YScSi (100) surface in #139, 6.3-Å-thick slab / r²SCAN / average nearest-neighbor distance 2.878 Å / height difference between the highest and lowest nuclei in the film 4.934 Å / shortest interatomic distance d_min 2.767 Å
Ba8ZnGa2 in C2/m, (110) surface, 11.0 Å film / GGA-PBEsol / average nearest-neighbor distance 3.304 Å / height difference between the highest and lowest nuclei in the film 10.54 Å / shortest interatomic distance d_min 3.213 Å
orthorhombic perovskite YInO3 (001) surface, 10.9-Å-thick slab / HSE06 / average nearest-neighbor distance 2.147 Å / height difference between the highest and lowest nuclei in the film 9.799 Å / shortest interatomic distance d_min 2.105 Å
HfWO4 in P4/nmm, (100) surface, 7.1 Å film / r²SCAN / average nearest-neighbor distance 2.007 Å / height difference between the highest and lowest nuclei in the film 5.972 Å / shortest interatomic distance d_min 1.960 Å